Relaxed structures from a DFT study of these cases:
- a 2-atom Ag cluster on α-cristobalite SiO2(101) with 2.4 OSiMe3 and 2.4 OH per nm²
- a single Ag adatom on α-cristobalite SiO2(101) with 2.4 OSiMe3 and 2.4 OH per nm²
- a 3-atom Ag cluster on α-cristobalite SiO2(101) with 2.4 OSiMe3 and 2.4 OH per nm²
- a 4-atom Ag cluster on α-cristobalite SiO2(101) with 2.4 OSiMe3 and 2.4 OH per nm²
- a 5-atom Ag cluster on α-cristobalite SiO2(101) with 2.4 OSiMe3 and 2.4 OH per nm²
- a 6-atom Ag cluster on α-cristobalite SiO2(101) with 2.4 OSiMe3 and 2.4 OH per nm²

They can include metastable forms and reference structures, such as a clean host or a free molecule. Learned potentials proposed many of the starting structures, and made any amorphous part.

A slab (Ag5C12H48O64Si36, net moment 1 μB), relaxed in r2SCAN+rVV10 with the first 40 atoms held:
165
Lattice="12.8567 0 0 -2.0524 12.6918 0 0 0 30.6" pbc="T T F"
H 7.08 2.814 2
H 3.353 5.987 2
H -0.375 9.16 2
H 8.755 12.333 2
H 1.73 0.184 2.474
H 10.859 3.357 2.474
H 7.132 6.53 2.474
H 3.405 9.703 2.474
O 5.86 1.102 3.332
O 2.133 4.275 3.332
O 11.262 7.448 3.332
O 7.535 10.621 3.332
Si 6.589 2.542 3.355
Si 2.862 5.715 3.355
Si -0.866 8.888 3.355
Si 8.264 12.061 3.355
Si 2.254 0.294 3.843
O 9.266 0.518 3.774
Si 11.383 3.467 3.843
O 5.539 3.691 3.774
Si 7.656 6.64 3.843
O 1.812 6.864 3.774
Si 3.929 9.813 3.843
O 10.942 10.037 3.774
O 0 2.816 3.898
O 9.129 5.989 3.898
O 5.402 9.162 3.898
O 1.675 12.335 3.898
Si 5.232 0.017 4.345
O 2.383 1.84 4.29
Si 1.505 3.19 4.345
O 11.512 5.013 4.29
Si 10.634 6.363 4.345
O 7.785 8.186 4.29
Si 6.907 9.536 4.345
O 4.058 11.358 4.29
O 7.806 2.577 4.414
O 4.078 5.75 4.414
O 0.351 8.923 4.414
O 9.48 12.096 4.414
Si 9.108 1.727 4.83
Si 5.374 4.891 4.846
Si 1.649 8.063 4.843
Si 10.776 11.235 4.849
O 10.413 2.675 4.865
O 6.682 5.841 4.866
O 2.954 9.015 4.866
O -0.774 12.187 4.868
O 5.289 0.66 5.829
O 1.554 3.808 5.84
O 10.691 6.989 5.839
O 6.89 10.135 5.861
O 8.921 1.134 6.311
O 5.152 4.287 6.325
O 1.443 7.436 6.313
O 10.541 10.643 6.334
O 2.049 11.414 7.061
O 0.439 1.892 7.225
O 9.52 5.086 7.167
Si 4.775 0.18 7.283
Si 1.099 3.369 7.323
Si 10.209 6.545 7.315
O 5.834 8.222 7.291
Si 6.468 9.707 7.37
O 7.32 3.729 7.739
O -0.148 10.063 7.718
O 11.072 0.602 7.792
O 3.674 1.22 7.842
Si 9.58 1.208 7.775
Si 5.814 4.313 7.797
O 3.588 6.891 7.785
Si 2.099 7.506 7.787
Si -1.645 10.656 7.805
O -0.007 4.395 7.891
O 9.117 7.591 7.877
O 5.389 10.735 8.014
Si 8.813 4.097 8.237
Si 1.365 10.426 8.15
O 6.004 0.175 8.33
Si 12.581 0.895 8.279
O 9.66 2.724 8.34
O 2.343 3.401 8.348
Si 5.076 7.226 8.325
O 2.188 9.046 8.274
O 7.752 9.765 8.348
O 5.896 5.822 8.375
O 11.444 6.531 8.354
O -1.54 12.179 8.363
O 8.64 0.312 8.712
Si 3.585 2.487 8.842
O 4.936 3.375 8.773
O 1.182 6.627 8.776
O 10.329 9.759 8.81
Si -0.129 5.687 8.861
Si 8.982 8.862 8.875
Si 5.262 12.1 8.867
O 1.408 11.267 9.536
O 8.838 4.767 9.715
O -0.168 1.492 9.79
O 5.117 7.934 9.77
H 8.289 5.544 9.864
H 12.452 2.409 9.966
H 7.637 2.374 10.208
O 3.334 1.976 10.354
O -0.292 5.174 10.38
H 4.346 7.932 10.385
O 8.73 8.338 10.369
H 1.734 10.817 10.354
O 5.161 11.921 10.487
H 10.966 7.904 10.829
H -0.138 8.114 10.785
H 3.277 5.046 10.939
H 8.076 12.161 10.929
H 10.137 1.222 11.042
H 6.119 1.968 10.999
H 6.546 6.257 10.968
Ag -0.319 12.448 10.952
C 7.201 2.01 11.138
H 6.143 9.7 11.072
H 4.884 4.434 11.35
C -0.973 7.734 11.389
C 9.752 0.314 11.511
Si 7.884 0.34 11.587
H 0.781 3.337 11.696
C 3.84 4.458 11.672
Ag 2.424 8.33 11.748
Si 3.183 2.728 11.849
Si -0.654 5.954 11.817
Si 7.924 8.155 11.808
Ag 3.502 10.707 11.816
H 7.422 2.753 11.91
H 9.94 4.951 11.866
C 7.129 6.471 11.866
H 7.851 5.67 12.035
C 6.683 9.517 11.999
H 0.978 1.658 12.24
C 1.384 2.675 12.319
H -1.009 8.36 12.285
H 7.188 10.436 12.304
H 10.192 0.247 12.51
C 10.794 4.981 12.542
H 1.732 6.108 12.511
H 3.799 4.997 12.622
Ag 0.944 10.63 12.561
H 11.134 3.95 12.689
H 6.422 6.45 12.701
Ag -1.742 11.058 12.653
H 5.951 9.254 12.769
H 4.001 0.689 12.975
C 0.773 5.941 13.017
C 4.147 1.767 13.113
H 5.216 1.977 13.076
C 9.113 8.307 13.233
H 9.647 9.27 13.193
H 9.86 7.516 13.274
C 5.271 12.549 13.299
H 1.265 2.975 13.362
H 4.183 12.5 13.413
H 10.473 5.358 13.515
H 0.854 5.025 13.6
H 5.697 11.603 13.637
H 0.633 6.77 13.719
H 7.673 0.633 13.99
H 3.791 2.018 14.115
H 8.547 8.291 14.169

A slab (Ag5C12H48O64Si36, net moment 1 μB), relaxed in r2SCAN+rVV10 with the first 40 atoms held:
165
Lattice="12.8567 0 0 -2.0524 12.6918 0 0 0 30.6" pbc="T T F"
H 7.08 2.814 2
H 3.353 5.987 2
H -0.375 9.16 2
H 8.755 12.333 2
H 1.73 0.184 2.474
H 10.859 3.357 2.474
H 7.132 6.53 2.474
H 3.405 9.703 2.474
O 5.86 1.102 3.332
O 2.133 4.275 3.332
O 11.262 7.448 3.332
O 7.535 10.621 3.332
Si 6.589 2.542 3.355
Si 2.862 5.715 3.355
Si -0.866 8.888 3.355
Si 8.264 12.061 3.355
Si 2.254 0.294 3.843
O 9.266 0.518 3.774
Si 11.383 3.467 3.843
O 5.539 3.691 3.774
Si 7.656 6.64 3.843
O 1.812 6.864 3.774
Si 3.929 9.813 3.843
O 10.942 10.037 3.774
O 0 2.816 3.898
O 9.129 5.989 3.898
O 5.402 9.162 3.898
O 1.675 12.335 3.898
Si 5.232 0.017 4.345
O 2.383 1.84 4.29
Si 1.505 3.19 4.345
O 11.512 5.013 4.29
Si 10.634 6.363 4.345
O 7.785 8.186 4.29
Si 6.907 9.536 4.345
O 4.058 11.358 4.29
O 7.806 2.577 4.414
O 4.078 5.75 4.414
O 0.351 8.923 4.414
O 9.48 12.096 4.414
Si 9.102 1.723 4.832
Si 5.377 4.891 4.849
Si 1.648 8.068 4.843
O 10.412 2.668 4.867
O 6.681 5.845 4.865
O 2.957 9.016 4.865
Si 10.777 11.234 4.854
O -0.775 12.191 4.867
O 5.279 0.656 5.827
O 1.543 3.795 5.849
O 10.678 6.993 5.832
O 6.926 10.144 5.851
O 8.857 1.125 6.304
O 5.183 4.296 6.336
O 1.431 7.499 6.335
O 10.587 10.632 6.341
O 9.584 5.075 7.219
O 2.12 11.416 7.201
Si 4.835 0.2 7.305
O 0.46 1.906 7.302
Si 10.233 6.555 7.322
O 5.857 8.231 7.281
Si 1.119 3.382 7.353
Si 6.499 9.714 7.351
O 11.072 0.571 7.619
Si 9.578 1.167 7.74
O 3.611 6.951 7.713
O 7.362 3.768 7.765
Si 5.849 4.326 7.81
Si 2.115 7.54 7.796
O -0.117 10.113 7.806
Si -1.634 10.668 7.831
O 3.717 1.207 7.888
O 0.02 4.411 7.929
O 9.126 7.582 7.888
O 5.393 10.732 7.952
O 6.098 0.238 8.303
Si 12.519 0.881 8.26
O 9.688 2.676 8.315
O 2.39 3.416 8.346
Si 8.868 4.07 8.27
O 11.505 6.594 8.311
Si 5.089 7.234 8.302
O 7.764 9.766 8.348
Si 1.39 10.449 8.276
O 5.891 5.835 8.398
O 2.189 9.051 8.392
O -1.576 12.19 8.384
O 8.714 0.254 8.735
O 4.978 3.378 8.778
O 1.243 6.624 8.784
O 10.338 9.748 8.812
Si 3.623 2.502 8.861
Si -0.102 5.729 8.864
Si 8.989 8.854 8.887
Si 5.304 12.075 8.854
O 1.438 11.169 9.747
O 12.383 1.455 9.784
O 8.94 4.663 9.775
O 5.057 7.829 9.81
H 1.366 12.133 9.783
H 12.042 2.345 9.93
H 8.422 5.442 9.996
H 4.65 8.686 9.969
O 3.39 1.963 10.356
O -0.308 5.294 10.394
O 8.724 8.334 10.372
O 5.114 11.738 10.41
H 7.573 2.176 10.551
H -0.107 8.34 10.591
H 11.032 8.018 10.866
H 5.918 1.764 11.002
H 3.717 4.962 11.105
H 6.701 6.113 11.136
H 9.822 0.723 11.243
H 6.383 9.86 11.199
C 6.955 1.741 11.341
C -0.835 7.942 11.309
H 0.87 3.486 11.405
H 5.159 4.086 11.62
Ag 10.515 12.416 11.627
Si 7.519 0.009 11.738
Ag -0.085 10.976 11.682
Si -0.323 6.222 11.791
H 2.089 6.754 11.789
Si 3.172 2.654 11.872
C 4.107 4.267 11.853
Si 8.014 8.097 11.858
H 7.79 11.778 11.919
C 9.373 0.069 11.996
H 8.166 5.587 12.014
C 7.383 6.346 11.959
H 0.885 1.855 12.116
C 1.349 2.849 12.15
C 6.589 9.269 12.09
H 7.043 2.395 12.213
H -0.81 8.59 12.194
H 5.676 8.727 12.348
H 10.362 5.294 12.502
C 1.375 6.38 12.527
H 4.06 4.77 12.821
C 11.364 5.341 12.934
H 1.767 5.454 12.942
H 6.794 6.253 12.877
H 6.81 9.96 12.905
H 3.497 11.808 12.916
H 3.416 0.492 13.034
H 9.617 0.476 12.982
H 1.151 3.262 13.142
H 11.705 4.314 13.086
H 9.704 9.422 13.064
H 4.911 1.433 13.177
C 3.825 1.501 13.166
H 10.069 7.702 13.236
C 9.259 8.427 13.194
C 4.549 11.962 13.173
H 1.327 7.12 13.334
H 4.959 10.993 13.457
H 11.298 5.82 13.913
Ag -1.512 11.35 13.906
H 4.586 12.613 14.049
Ag 1.028 10.332 14.094
H 3.501 1.847 14.152
H 8.753 8.418 14.164
Ag -0.558 10.523 16.231

A slab (Ag5C12H48O64Si36, net moment 1 μB), relaxed in r2SCAN+rVV10 with the first 40 atoms held:
165
Lattice="12.8567 0 0 -2.0524 12.6918 0 0 0 30.6" pbc="T T F"
H 7.08 2.814 2
H 3.353 5.987 2
H -0.375 9.16 2
H 8.755 12.333 2
H 1.73 0.184 2.474
H 10.859 3.357 2.474
H 7.132 6.53 2.474
H 3.405 9.703 2.474
O 5.86 1.102 3.332
O 2.133 4.275 3.332
O 11.262 7.448 3.332
O 7.535 10.621 3.332
Si 6.589 2.542 3.355
Si 2.862 5.715 3.355
Si -0.866 8.888 3.355
Si 8.264 12.061 3.355
Si 2.254 0.294 3.843
O 9.266 0.518 3.774
Si 11.383 3.467 3.843
O 5.539 3.691 3.774
Si 7.656 6.64 3.843
O 1.812 6.864 3.774
Si 3.929 9.813 3.843
O 10.942 10.037 3.774
O 0 2.816 3.898
O 9.129 5.989 3.898
O 5.402 9.162 3.898
O 1.675 12.335 3.898
Si 5.232 0.017 4.345
O 2.383 1.84 4.29
Si 1.505 3.19 4.345
O 11.512 5.013 4.29
Si 10.634 6.363 4.345
O 7.785 8.186 4.29
Si 6.907 9.536 4.345
O 4.058 11.358 4.29
O 7.806 2.577 4.414
O 4.078 5.75 4.414
O 0.351 8.923 4.414
O 9.48 12.096 4.414
Si 9.102 1.723 4.833
Si 5.377 4.892 4.847
Si 1.649 8.069 4.843
O 10.412 2.668 4.867
O 6.682 5.844 4.865
O 2.957 9.017 4.865
Si 10.778 11.234 4.854
O -0.775 12.191 4.866
O 5.277 0.65 5.831
O 1.538 3.799 5.849
O 10.674 6.996 5.832
O 6.928 10.147 5.848
O 8.865 1.121 6.304
O 5.182 4.291 6.332
O 1.436 7.496 6.333
O 10.592 10.632 6.343
O 9.631 5.052 7.222
O 2.164 11.385 7.205
Si 4.866 0.174 7.314
O 0.51 1.878 7.295
Si 10.263 6.539 7.326
O 5.909 8.204 7.277
Si 6.527 9.696 7.348
Si 1.149 3.362 7.355
O 11.099 0.582 7.6
Si 9.597 1.154 7.736
O 7.388 3.77 7.717
O 3.645 6.956 7.677
Si 5.871 4.309 7.794
Si 2.141 7.522 7.785
O -0.095 10.112 7.779
Si -1.615 10.656 7.826
O 3.744 1.161 7.928
O 9.156 7.545 7.926
O 0.043 4.36 7.975
O 5.415 10.692 7.971
O 6.145 0.218 8.289
Si 12.545 0.872 8.25
O 9.69 2.657 8.326
O 2.442 3.4 8.318
Si 8.884 4.058 8.26
O 11.559 6.58 8.281
Si 5.117 7.218 8.29
O 7.809 9.758 8.32
Si 1.409 10.428 8.273
O 5.903 5.811 8.4
O 2.193 9.024 8.403
O -1.567 12.174 8.395
O 8.756 0.213 8.725
O 5.027 3.339 8.763
O 1.295 6.574 8.765
O 10.373 9.723 8.809
Si 3.66 2.483 8.865
Si -0.068 5.71 8.867
Si 9.016 8.844 8.891
Si 5.339 12.048 8.858
O 1.451 11.153 9.741
O 12.412 1.458 9.771
O 8.923 4.651 9.765
O 5.069 7.814 9.795
H 1.311 12.11 9.761
H 12.051 2.34 9.917
H 4.699 8.689 9.944
H 8.408 5.435 9.976
O 3.418 1.99 10.372
O -0.29 5.331 10.41
O 8.721 8.362 10.382
O 5.146 11.715 10.414
H -0.115 8.408 10.473
H 7.724 2.15 10.607
H 11.054 8.033 10.834
H 6.032 1.774 10.944
H 3.843 4.999 11.04
H 9.905 0.353 11.2
C -0.793 8.008 11.236
C 7.044 1.72 11.348
H 6.822 6.071 11.291
H 6.394 9.879 11.315
H 0.946 3.578 11.404
H 5.264 4.093 11.566
H 2.189 6.84 11.559
Ag 10.747 12.504 11.595
C 4.22 4.311 11.802
Si -0.219 6.322 11.762
Ag 0.086 10.977 11.819
Si 5.487 12.661 11.758
Si 3.243 2.724 11.872
Si 8.068 8.125 11.893
H 8.386 5.627 12.029
C 7.561 6.34 12.054
H -0.76 8.688 12.097
C 6.552 9.177 12.133
C 7.327 12.661 12.08
H 0.942 1.994 12.211
H 7.091 2.36 12.233
C 1.431 2.976 12.173
H 5.659 8.556 12.217
H 7.738 11.678 12.315
C 1.525 6.529 12.37
H 10.526 5.429 12.683
H 4.197 4.839 12.758
H 1.943 5.636 12.83
H 9.616 0.632 12.918
H 3.442 11.863 12.88
C 11.556 5.512 13.035
H 7.06 6.212 13.018
H 9.732 9.589 12.981
H 3.438 0.597 13.108
H 1.266 3.453 13.142
H 1.531 7.33 13.117
H 6.648 9.754 13.054
H 4.972 1.482 13.164
C 3.89 1.592 13.187
H 11.915 4.502 13.247
H 10.169 7.897 13.229
C 9.329 8.588 13.175
C 4.499 11.936 13.152
H 4.84 10.929 13.394
Ag -1.446 11.495 13.945
H 11.553 6.07 13.974
H 4.569 12.542 14.057
H 3.615 1.988 14.169
H 8.853 8.61 14.16
Ag 0.976 10.278 14.3
Ag -0.684 10.687 16.347

A slab (Ag5C12H48O64Si36, net moment 1 μB), relaxed in r2SCAN+rVV10 with the first 40 atoms held:
165
Lattice="12.8567 0 0 -2.0524 12.6918 0 0 0 30.6" pbc="T T F"
H 7.08 2.814 2
H 3.353 5.987 2
H -0.375 9.16 2
H 8.755 12.333 2
H 1.73 0.184 2.474
H 10.859 3.357 2.474
H 7.132 6.53 2.474
H 3.405 9.703 2.474
O 5.86 1.102 3.332
O 2.133 4.275 3.332
O 11.262 7.448 3.332
O 7.535 10.621 3.332
Si 6.589 2.542 3.355
Si 2.862 5.715 3.355
Si -0.866 8.888 3.355
Si 8.264 12.061 3.355
Si 2.254 0.294 3.843
O 9.266 0.518 3.774
Si 11.383 3.467 3.843
O 5.539 3.691 3.774
Si 7.656 6.64 3.843
O 1.812 6.864 3.774
Si 3.929 9.813 3.843
O 10.942 10.037 3.774
O 0 2.816 3.898
O 9.129 5.989 3.898
O 5.402 9.162 3.898
O 1.675 12.335 3.898
Si 5.232 0.017 4.345
O 2.383 1.84 4.29
Si 1.505 3.19 4.345
O 11.512 5.013 4.29
Si 10.634 6.363 4.345
O 7.785 8.186 4.29
Si 6.907 9.536 4.345
O 4.058 11.358 4.29
O 7.806 2.577 4.414
O 4.078 5.75 4.414
O 0.351 8.923 4.414
O 9.48 12.096 4.414
Si 9.106 1.719 4.845
Si 5.377 4.895 4.843
Si 1.647 8.066 4.837
Si 10.777 11.236 4.841
O 10.409 2.674 4.866
O 6.681 5.848 4.865
O 2.955 9.017 4.867
O -0.772 12.185 4.867
O 5.244 0.638 5.841
O 1.556 3.832 5.832
O 10.69 6.991 5.832
O 6.919 10.154 5.851
O 8.935 1.107 6.328
O 5.194 4.303 6.33
O 1.419 7.465 6.313
O 10.56 10.612 6.316
O 0.551 1.877 7.191
Si 4.865 0.189 7.347
Si 1.16 3.371 7.333
O 9.671 5.06 7.268
Si 10.306 6.544 7.333
O 5.925 8.222 7.294
O 2.187 11.392 7.281
Si 6.545 9.711 7.361
O 3.665 6.915 7.584
O -0.07 10.058 7.65
O 11.157 0.587 7.721
O 7.412 3.798 7.709
Si 2.166 7.491 7.739
Si 9.652 1.159 7.776
Si 5.893 4.328 7.784
Si -1.566 10.655 7.751
O 9.197 7.565 7.914
O 3.765 1.172 7.997
O 0.068 4.387 7.95
O 5.453 10.703 8.029
Si 12.661 0.901 8.246
O 6.194 0.261 8.262
O 2.458 3.417 8.293
Si 8.9 4.064 8.286
O 11.603 6.612 8.286
Si 5.103 7.214 8.258
O 2.258 8.999 8.328
O 7.849 9.769 8.311
Si 1.4 10.37 8.259
O -1.462 12.17 8.305
O 9.687 2.661 8.356
O 5.925 5.831 8.399
O 5.051 3.359 8.748
O 8.796 0.206 8.769
O 1.345 6.571 8.764
O 10.436 9.745 8.791
Si 3.67 2.525 8.882
Si -0.03 5.718 8.861
Si 9.065 8.865 8.865
Si 5.346 12.077 8.882
O -0.104 1.7 9.639
O 8.902 4.654 9.798
O 4.951 7.821 9.757
O 1.32 10.924 9.777
H 4.421 8.618 9.85
H 8.368 5.432 9.982
H 0.668 11.596 10.012
H 12.229 1.414 10.409
O 3.451 2.166 10.435
O -0.255 5.392 10.414
O 8.832 8.386 10.375
O 5.085 11.78 10.44
H 6.25 2.145 10.508
H 3.368 5.298 10.556
H -0.096 8.447 10.624
H 11.04 8.091 10.848
H 7.96 1.887 10.87
Ag 8.312 12.392 10.912
H 6.678 6.281 11.014
H 6.169 9.601 10.977
H 4.939 4.672 11.064
Ag 10.647 10.919 11.14
C 6.943 1.79 11.272
H 0.734 3.525 11.347
C -0.838 8.041 11.32
C 3.899 4.799 11.372
H 4.185 0.059 11.54
Si 6.666 0.008 11.759
Si 3.174 3.13 11.774
Si -0.361 6.306 11.799
Si 8.025 8.205 11.819
C 7.297 6.492 11.89
C 6.7 9.485 11.918
H 8.044 5.704 12.011
H 2.008 6.947 12.021
H 2.735 11.139 11.959
H 1.105 1.988 12.132
Ag 10.388 2.118 12.149
H 6.881 2.467 12.127
C 1.355 3.059 12.11
H 3.889 5.47 12.231
H -0.843 8.692 12.2
H 7.142 10.453 12.173
C 2.856 12.207 12.151
H 10.288 5.35 12.342
Ag 12.283 0.339 12.721
C 1.265 6.497 12.682
H 5.968 9.237 12.691
Ag -0.219 11.873 12.677
C 11.257 5.394 12.846
H 6.63 6.429 12.754
H 11.606 4.361 12.973
H 1.098 3.463 13.091
H 1.677 5.575 13.085
H 5.048 2.251 13.222
C 9.201 8.456 13.235
H 9.666 9.447 13.2
H 2.647 12.399 13.206
H 6.686 12.488 13.165
C 3.984 2.461 13.313
H 9.992 7.711 13.275
C 5.609 12.345 13.29
H 1.108 7.188 13.516
H 3.477 1.558 13.662
H 5.43 11.347 13.689
H 11.117 5.819 13.841
H 7.331 0.375 14.046
H 3.86 3.219 14.093
H 8.636 8.394 14.171

A slab (Ag5C12H48O64Si36, net moment 1 μB), relaxed in r2SCAN+rVV10 with the first 40 atoms held:
165
Lattice="12.8567 0 0 -2.0524 12.6918 0 0 0 30.6" pbc="T T F"
H 7.08 2.814 2
H 3.353 5.987 2
H -0.375 9.16 2
H 8.755 12.333 2
H 1.73 0.184 2.474
H 10.859 3.357 2.474
H 7.132 6.53 2.474
H 3.405 9.703 2.474
O 5.86 1.102 3.332
O 2.133 4.275 3.332
O 11.262 7.448 3.332
O 7.535 10.621 3.332
Si 6.589 2.542 3.355
Si 2.862 5.715 3.355
Si -0.866 8.888 3.355
Si 8.264 12.061 3.355
Si 2.254 0.294 3.843
O 9.266 0.518 3.774
Si 11.383 3.467 3.843
O 5.539 3.691 3.774
Si 7.656 6.64 3.843
O 1.812 6.864 3.774
Si 3.929 9.813 3.843
O 10.942 10.037 3.774
O 0 2.816 3.898
O 9.129 5.989 3.898
O 5.402 9.162 3.898
O 1.675 12.335 3.898
Si 5.232 0.017 4.345
O 2.383 1.84 4.29
Si 1.505 3.19 4.345
O 11.512 5.013 4.29
Si 10.634 6.363 4.345
O 7.785 8.186 4.29
Si 6.907 9.536 4.345
O 4.058 11.358 4.29
O 7.806 2.577 4.414
O 4.078 5.75 4.414
O 0.351 8.923 4.414
O 9.48 12.096 4.414
Si 9.106 1.719 4.845
Si 5.377 4.895 4.843
Si 1.647 8.066 4.837
Si 10.777 11.236 4.841
O 10.409 2.673 4.866
O 6.681 5.849 4.865
O 2.955 9.017 4.867
O -0.773 12.185 4.867
O 5.245 0.64 5.84
O 1.556 3.832 5.832
O 10.69 6.992 5.831
O 6.919 10.152 5.851
O 8.934 1.107 6.329
O 5.193 4.302 6.33
O 1.419 7.465 6.312
O 10.56 10.613 6.316
O 0.546 1.88 7.192
Si 4.864 0.191 7.345
Si 1.157 3.373 7.334
O 9.666 5.065 7.27
Si 10.304 6.548 7.332
O 5.924 8.226 7.303
O 2.187 11.393 7.277
Si 6.544 9.715 7.363
O 3.664 6.915 7.582
O 11.154 0.586 7.724
O 7.409 3.797 7.711
Si 2.166 7.492 7.738
O -0.07 10.061 7.653
Si 9.649 1.161 7.777
Si 5.891 4.327 7.785
Si -1.566 10.658 7.752
O 0.065 4.392 7.949
O 9.195 7.573 7.907
O 3.762 1.174 7.992
O 5.453 10.71 8.027
Si 12.658 0.904 8.248
O 6.19 0.264 8.262
O 2.453 3.416 8.297
Si 8.897 4.066 8.287
O 11.601 6.617 8.284
Si 5.1 7.213 8.26
O 2.259 9.001 8.325
O 7.848 9.775 8.314
Si 1.401 10.371 8.257
O -1.463 12.173 8.306
O 9.688 2.665 8.353
O 5.924 5.831 8.398
O 5.046 3.36 8.75
O 8.792 0.214 8.774
O 1.343 6.574 8.764
O 10.435 9.749 8.793
Si 3.666 2.524 8.882
Si -0.033 5.723 8.86
Si 9.064 8.868 8.864
Si 5.344 12.082 8.883
O -0.107 1.704 9.64
O 8.898 4.653 9.8
O 4.941 7.812 9.762
O 1.327 10.927 9.775
H 4.409 8.608 9.857
H 8.361 5.428 9.987
H 0.672 11.595 10.014
H 12.228 1.419 10.412
O 3.449 2.159 10.434
O -0.262 5.401 10.413
O 8.833 8.38 10.371
O 5.079 11.781 10.44
H 6.247 2.135 10.51
H 3.423 5.29 10.578
H -0.093 8.463 10.607
H 7.953 1.892 10.9
H 11.044 8.108 10.851
H 6.178 9.594 10.943
Ag 8.326 12.385 10.912
H 6.684 6.273 11.032
H 4.975 4.633 11.104
Ag 10.667 10.925 11.131
C 6.93 1.785 11.286
H 0.744 3.542 11.332
C -0.828 8.059 11.312
C 3.933 4.776 11.398
H 4.181 0.042 11.551
Si 6.661 0 11.764
Si 3.176 3.117 11.779
Si -0.349 6.325 11.793
Si 8.025 8.209 11.815
C 7.311 6.491 11.9
C 6.688 9.479 11.896
H 8.066 5.71 12.015
H 2.032 6.936 11.968
H 2.737 11.121 11.958
H 1.09 2.005 12.128
H 6.849 2.46 12.141
C 1.354 3.073 12.101
Ag 10.389 2.102 12.169
H -0.823 8.711 12.191
H 7.116 10.449 12.163
C 2.854 12.189 12.158
H 3.921 5.441 12.262
H 10.298 5.401 12.381
Ag 12.298 0.335 12.723
C 1.292 6.513 12.65
H 5.939 9.223 12.65
Ag -0.201 11.881 12.671
H 6.654 6.424 12.773
C 11.277 5.431 12.864
H 11.611 4.393 12.987
H 1.096 3.486 13.078
H 1.695 5.593 13.067
H 5.022 2.204 13.246
C 9.199 8.487 13.229
H 9.643 9.488 13.186
H 2.646 12.373 13.215
H 6.685 12.475 13.162
C 3.959 2.424 13.322
H 10.005 7.758 13.27
C 5.609 12.334 13.292
H 1.158 7.225 13.471
H 3.437 1.523 13.655
H 5.429 11.335 13.69
H 11.164 5.862 13.86
H 7.336 0.364 14.049
H 3.831 3.176 14.107
H 8.638 8.42 14.166
